r2SCAN+rVV10 gives a (001)-oriented Cu1 O3 Ta1 surface [C2/m] (remark: about 0.5 eV more on a face of like energy; a learned potential puts a cut that couldn't be used 0.13 J/m² lower) a semilocal electron affinity of 3.72 eV and a semilocal ionisation energy of 5.53 eV.
r2SCAN+rVV10 gives a (10-2)-oriented In2 O5 P1 surface [P-1] a semilocal electron affinity of 3.86 eV and a semilocal ionisation energy of 6.67 eV.
r2SCAN+rVV10 gives the (11-1) surface of Be2Sn2As3P [C2] a semilocal electron affinity of 4.18 eV and a semilocal ionisation energy of 5.14 eV.
r2SCAN+rVV10 gives a (0001)-oriented In1 S3 Si1 surface [P-31m] a semilocal electron affinity of 4.76 eV and a semilocal ionisation energy of 6.38 eV.
r2SCAN+rVV10 gives the (100) surface of Er2CdS4 [Fd-3m] (remark: 4f levels left out) a semilocal electron affinity of 4.46 eV and a semilocal ionisation energy of 6.00 eV.
r2SCAN+rVV10 predicts that the (010) surface of Ga2AlN3 [Imm2] has a semilocal electron affinity of 3.31 eV and a semilocal ionisation energy of 6.27 eV.
r2SCAN+rVV10 predicts that a (100)-oriented Al2 Ge2 O7 surface [P21/c] has a semilocal electron affinity of 4.81 eV and a semilocal ionisation energy of 9.01 eV.
r2SCAN+rVV10 predicts that a (111)-oriented Cd1 Cu2 S3 Si1 Te1 surface [Cm] (remark: a learned potential puts a cut that couldn't be used 0.12 J/m² lower) has a semilocal electron affinity of 4.16 eV and a semilocal ionisation energy of 5.20 eV.
r2SCAN+rVV10 predicts that a (001)-oriented barium yttrium oxide surface [Pnma] has a semilocal electron affinity of 1.31 eV and a semilocal ionisation energy of 5.13 eV.
r²SCAN gives a (001)-oriented calcium pyrovanadate surface [P-1] (remark: about 0.3 eV more on a face of like energy) a semilocal electron affinity of 3.80 eV and a semilocal ionisation energy of 7.13 eV.
r²SCAN gives a (110)-oriented La3 O6 V1 surface [Cmc21] (remark: about 0.8 eV more on a face of like energy) a semilocal electron affinity of 1.07 eV and a semilocal ionisation energy of 1.93 eV.
r2SCAN+rVV10 gives a (310)-oriented spinel zinc ferrite surface [Fd-3m] a semilocal electron affinity of 4.65 eV and a semilocal ionisation energy of 5.95 eV.